DFT results

Ba1 Bi2 Mn2 in #139 was studied in PBE (remark: not the ground state), where its net magnetization equals 1.6 μ_B/atom. Within PET-MAD-S 1.6 (machine-learned potential), Lu1 O3 Y1 in #156 (under biaxial strain of +2% in the (11-20) plane) is found to have a strain energy of 6.454 meV atom⁻¹ and a mean biaxial stress (tension positive) of 3.871 GPa.